When CH₃CHO(ads) → CH₃CO(ads) + H(ads) on the Ru(10-15) surface is calculated with harmonic transition-state theory on r2SCAN+rVV10//rev-vdW-DF2 (remark: the same calculation in rev-vdW-DF2 missed its lab check on barriers), the log10 of the forward rate constant in s⁻¹ (200 °C) is 12.7, the log10 of the forward rate constant in s⁻¹ (300 °C) is 12.9, the log10 of the forward rate constant in s⁻¹ (400 °C) is 13.1, the log10 of the backward rate constant in s⁻¹ (300 °C, per site at unit coverages) is 9.0 and the log10 of the reaction probability per collision from the gas (300 °C) is 0.0. We ran harmonic transition-state theory on optB88-vdW//rev-vdW-DF2 on the reaction (MeCp)* + O* → cyclo[C(CH2)CHCHCHCH]* + OH* on Ir(211) (remark: the same calculation in rev-vdW-DF2 missed its lab check on barriers) and found that its log10 of the forward rate constant in s⁻¹ (200 °C, per site at unit coverages) is -1.6, its log10 of the forward rate constant in s⁻¹ (300 °C, per site at unit coverages) is 0.9, its log10 of the forward rate constant in s⁻¹ (400 °C, per site at unit coverages) is 2.7 and its log10 of the backward rate constant in s⁻¹ (300 °C, per site at unit coverages) is -0.5. When C₂H₆_ads → C₂H₅_ads + H_ads on aluminum-terminated RuAl(100) is calculated with harmonic transition-state theory on r2SCAN+rVV10//rev-vdW-DF2 (remark: the same calculation in rev-vdW-DF2 missed its lab check on barriers), the log10 of the forward rate constant in s⁻¹ (200 °C) is -2.8, the log10 of the forward rate constant in s⁻¹ (300 °C) is -0.4, the log10 of the forward rate constant in s⁻¹ (400 °C) is 1.2, the log10 of the backward rate constant in s⁻¹ (300 °C, per site at unit coverages) is 2.7 and the log10 of the reaction probability per collision from the gas (300 °C) is -12.4. When CH₃CHC* decomposition to CH₂CHC* + H* on the Si termination of C49-TiSi₂(021) in the a < c < b cell setting is calculated with harmonic transition-state theory on RPBE//rev-vdW-DF2, the log10 of the forward rate constant in s⁻¹ (200 °C) is 3.3, the log10 of the forward rate constant in s⁻¹ (300 °C) is 4.9, the log10 of the forward rate constant in s⁻¹ (400 °C) is 6.1 and the log10 of the backward rate constant in s⁻¹ (300 °C, per site at unit coverages) is 5.5. When AlH₂F(ads) → AlHF(ads) + H(ads) on the W(110) surface is calculated with harmonic transition-state theory on rev-vdW-DF2 (remark: this method missed its lab check on barriers; no saddle, as the path falls straight to the products), the log10 of the forward rate constant in s⁻¹ (200 °C) is 13.0, the log10 of the forward rate constant in s⁻¹ (300 °C) is 13.1, the log10 of the forward rate constant in s⁻¹ (400 °C) is 13.1, the log10 of the backward rate constant in s⁻¹ (300 °C, per site at unit coverages) is 11.6 and the log10 of the reaction probability per collision from the gas (300 °C) is 0.0. We ran harmonic transition-state theory on rev-vdW-DF2 on COH_ads → CO_ads + H_ads on aluminum-terminated Al₃Ti(110) (remark: this method missed its lab check on barriers) and found that its log10 of the forward rate constant in s⁻¹ (200 °C) is 7.2, its log10 of the forward rate constant in s⁻¹ (300 °C) is 8.2, its log10 of the forward rate constant in s⁻¹ (400 °C) is 8.9 and its log10 of the backward rate constant in s⁻¹ (300 °C, per site at unit coverages) is -0.1. When CNH₂* → NH₂* + C* on Al/Ni-terminated NiAl(110) is calculated with harmonic transition-state theory on r2SCAN+rVV10//rev-vdW-DF2 (remark: the same calculation in rev-vdW-DF2 missed its lab check on barriers), the log10 of the forward rate constant in s⁻¹ (200 °C) is 5.1, the log10 of the forward rate constant in s⁻¹ (300 °C) is 6.4, the log10 of the forward rate constant in s⁻¹ (400 °C) is 7.4 and the log10 of the backward rate constant in s⁻¹ (300 °C, per site at unit coverages) is 3.6. When the reaction CCHCHCO* → CCHCHC* + O* on Rh(111) precovered with 6.0 O per nm² (1.01 nm² cell) is calculated with harmonic transition-state theory on r2SCAN+rVV10//rev-vdW-DF2 (remark: the same calculation in rev-vdW-DF2 missed its lab check on clean surfaces' barriers; the layer rearranges into a higher form than its reference, and a lower one may exist; the slab's lower magnetic state isn't used), the log10 of the forward rate constant in s⁻¹ (200 °C) is -7.7, the log10 of the forward rate constant in s⁻¹ (300 °C) is -4.1, the log10 of the forward rate constant in s⁻¹ (400 °C) is -1.6 and the log10 of the backward rate constant in s⁻¹ (300 °C, per site at unit coverages) is -2.1. We ran harmonic transition-state theory on rev-vdW-DF2 on the reaction H2* → 2 H* on Si-terminated CoSi2(111) precovered with 13.5 Si per nm² (1.12 nm² surface supercell) (remark: this method missed its lab check on clean surfaces' barriers; the saddle has no imaginary mode on a rigid slab) and found that its log10 of the forward rate constant in s⁻¹ (200 °C) is 3.7, its log10 of the forward rate constant in s⁻¹ (300 °C) is 4.8, its log10 of the forward rate constant in s⁻¹ (400 °C) is 5.5, its log10 of the backward rate constant in s⁻¹ (300 °C, per site at unit coverages) is 1.6 and its log10 of the reaction probability per collision from the gas (300 °C) is -7.0. We ran harmonic transition-state theory on r2SCAN+rVV10//rev-vdW-DF2 on the reaction CH3N(C)CHC* → CH3NC* + CHC* on Co(0001) (remark: the same calculation in rev-vdW-DF2 missed its lab check on barriers) and found that its log10 of the forward rate constant in s⁻¹ (200 °C) is 0.9, its log10 of the forward rate constant in s⁻¹ (300 °C) is 3.1, its log10 of the forward rate constant in s⁻¹ (400 °C) is 4.6 and its log10 of the backward rate constant in s⁻¹ (300 °C, per site at unit coverages) is -1.1. When the OCHNCHC(O)O* fragmentation step giving CHNCHO* + CO₂* on an Cu(111) slab is calculated with harmonic transition-state theory on rev-vdW-DF2 (remark: this method missed its lab check on barriers), the log10 of the forward rate constant in s⁻¹ (200 °C) is 4.5, the log10 of the forward rate constant in s⁻¹ (300 °C) is 6.2, the log10 of the forward rate constant in s⁻¹ (400 °C) is 7.5 and the log10 of the backward rate constant in s⁻¹ (300 °C, per site at unit coverages) is 7.2. When the dissociation of CH₃O* into CH₃* and O* on N-terminated ε-TaN(10-11) is calculated with harmonic transition-state theory on r2SCAN+rVV10//rev-vdW-DF2 (remark: the same calculation in rev-vdW-DF2 missed its lab check on barriers), the log10 of the forward rate constant in s⁻¹ (200 °C) is -0.7, the log10 of the forward rate constant in s⁻¹ (300 °C) is 1.7, the log10 of the forward rate constant in s⁻¹ (400 °C) is 3.4 and the log10 of the backward rate constant in s⁻¹ (300 °C, per site at unit coverages) is -13.5. When the reaction cyclo[CH(SiH2)CHCHCHCH]* → cyclo[CH(SiH)CHCHCHCH]* + H* on Si-terminated TaSi2(10-12) is calculated with harmonic transition-state theory on rev-vdW-DF2 (remark: this method missed its lab check on barriers), the log10 of the forward rate constant in s⁻¹ (200 °C) is 5.6, the log10 of the forward rate constant in s⁻¹ (300 °C) is 6.9, the log10 of the forward rate constant in s⁻¹ (400 °C) is 7.9 and the log10 of the backward rate constant in s⁻¹ (300 °C, per site at unit coverages) is 6.8. We ran harmonic transition-state theory on rev-vdW-DF2 on SiH₂I* ⟶ SiH₂* + I* at the Si-terminated (011) facet of IrSi (lattice constants b < a < c) (remark: this method missed its lab check on barriers) and found that its log10 of the forward rate constant in s⁻¹ (200 °C) is 11.4, its log10 of the forward rate constant in s⁻¹ (300 °C) is 11.6, its log10 of the forward rate constant in s⁻¹ (400 °C) is 11.8 and its log10 of the backward rate constant in s⁻¹ (300 °C, per site at unit coverages) is 9.8. We ran harmonic transition-state theory on rev-vdW-DF2 on cyclo[CH(SiH₂)CHCHCHCH]* → Cp(ads) + SiH₂* on the Si-terminated (110) surface of Mo₃Si (remark: this method missed its lab check on barriers) and found that its log10 of the forward rate constant in s⁻¹ (200 °C) is 10.7, its log10 of the forward rate constant in s⁻¹ (300 °C) is 11.2, its log10 of the forward rate constant in s⁻¹ (400 °C) is 11.6 and its log10 of the backward rate constant in s⁻¹ (300 °C, per site at unit coverages) is 9.9. We ran harmonic transition-state theory on r2SCAN+rVV10//rev-vdW-DF2 on the elementary step SiClCH₂CHCH₂* → CH₂CHCH₂* + SiCl* on Ni-terminated δ-phase Ni₂Si(100) (b < a < c setting) (remark: the same calculation in rev-vdW-DF2 missed its lab check on barriers; the surface itself rearranges) and found that its log10 of the forward rate constant in s⁻¹ (200 °C) is 5.3, its log10 of the forward rate constant in s⁻¹ (300 °C) is 6.7, its log10 of the forward rate constant in s⁻¹ (400 °C) is 7.7 and its log10 of the backward rate constant in s⁻¹ (300 °C, per site at unit coverages) is 7.8. When AlH₂–N(CH₃)₃ bond cleavage in adsorbed AlH₂(N(CH₃)₃), leaving AlH₂* and N(CH₃)₃*, on the Al/Co-terminated (110) surface of CoAl is calculated with harmonic transition-state theory on optB88-vdW//rev-vdW-DF2 (remark: the same calculation in rev-vdW-DF2 missed its lab check on barriers), the log10 of the forward rate constant in s⁻¹ (200 °C) is 6.9, the log10 of the forward rate constant in s⁻¹ (300 °C) is 8.0, the log10 of the forward rate constant in s⁻¹ (400 °C) is 8.8 and the log10 of the backward rate constant in s⁻¹ (300 °C, per site at unit coverages) is 9.3. When the Ru(CO)₂* → Ru(CO)* + CO* step on ruthenium/silicon-terminated CsCl-type RuSi(110) is calculated with harmonic transition-state theory on r2SCAN+rVV10//rev-vdW-DF2 (remark: the same calculation in rev-vdW-DF2 missed its lab check on barriers), the log10 of the forward rate constant in s⁻¹ (200 °C) is 5.4, the log10 of the forward rate constant in s⁻¹ (300 °C) is 6.7, the log10 of the forward rate constant in s⁻¹ (400 °C) is 7.6 and the log10 of the backward rate constant in s⁻¹ (300 °C, per site at unit coverages) is 10.2. We ran harmonic transition-state theory on rev-vdW-DF2 on the ring-opening step cyclo[CCHCHCHCH]* -> CHCHCHCHC* on the Ni(111) surface (remark: this method missed its lab check on barriers) and found that its log10 of the forward rate constant in s⁻¹ (200 °C) is 7.0, its log10 of the forward rate constant in s⁻¹ (300 °C) is 8.0, its log10 of the forward rate constant in s⁻¹ (400 °C) is 8.7 and its log10 of the backward rate constant in s⁻¹ (300 °C) is 5.7. When the reaction Cu(dmap)2* → Cu(dmap)* + dmap* on Al-terminated θ-CuAl2(001) precovered with 1.6 dmap per nm² (1.83 nm² cell, dmap: 1-dimethylamino-2-propoxide) is calculated with harmonic transition-state theory on r2SCAN+rVV10//rev-vdW-DF2 (remark: the same calculation in rev-vdW-DF2 missed its lab check on clean surfaces' barriers; the layer rearranges into a higher form than its reference, and a lower one may exist; the surface itself rearranges; the barrier may be far too high, as the top wasn't joined to the reactant; no saddle, as the path falls straight to the products; may be too fast, as any rise to the separated fragments isn't counted), the log10 of the forward rate constant in s⁻¹ (200 °C) is 3.2, the log10 of the forward rate constant in s⁻¹ (300 °C) is 4.7 and the log10 of the forward rate constant in s⁻¹ (400 °C) is 5.8. When SiH₂I₂* dissociation to SiHI₂* + H* over the hexagonal MoSi₂(10-11) surface with Si termination is calculated with harmonic transition-state theory on optB88-vdW//rev-vdW-DF2 (remark: the same calculation in rev-vdW-DF2 missed its lab check on barriers; the saddle is mainly another motion than the bond's breaking; further bonds break past the saddle), the log10 of the forward rate constant in s⁻¹ (200 °C) is 10.1, the log10 of the forward rate constant in s⁻¹ (300 °C) is 10.4, the log10 of the forward rate constant in s⁻¹ (400 °C) is 10.7 and the log10 of the reaction probability per collision from the gas (300 °C) is -0.5. We ran harmonic transition-state theory on RPBE//rev-vdW-DF2 on the Al(CH₃)I₂* fragmentation step giving AlI₂* + CH₃* on an Mo(111) slab and found that its log10 of the forward rate constant in s⁻¹ (200 °C) is 6.4, its log10 of the forward rate constant in s⁻¹ (300 °C) is 7.5, its log10 of the forward rate constant in s⁻¹ (400 °C) is 8.2, its log10 of the backward rate constant in s⁻¹ (300 °C, per site at unit coverages) is 7.8 and its log10 of the reaction probability per collision from the gas (300 °C) is 0.0. We ran harmonic transition-state theory on RPBE//rev-vdW-DF2 on the reaction cyclo[C(CCH2)CCHCHCH]* → cyclo[C(C)CCHCHCH]* + CH2* on Ni/Si-terminated NiSi(111) (remark: the barrier may be too low, as DFT didn't follow the whole path) and found that its log10 of the forward rate constant in s⁻¹ (200 °C) is 0.8, its log10 of the forward rate constant in s⁻¹ (300 °C) is 3.1 and its log10 of the forward rate constant in s⁻¹ (400 °C) is 4.7. We ran harmonic transition-state theory on optB88-vdW//rev-vdW-DF2 on the reaction Mo(NH2)Br2* → Mo(NH)Br2* + H* on Mo/N-terminated β-Mo2N(001) (remark: the same calculation in rev-vdW-DF2 missed its lab check on barriers) and found that its log10 of the forward rate constant in s⁻¹ (200 °C) is -0.4, its log10 of the forward rate constant in s⁻¹ (300 °C) is 2.1, its log10 of the forward rate constant in s⁻¹ (400 °C) is 3.8 and its log10 of the backward rate constant in s⁻¹ (300 °C, per site at unit coverages) is 1.3.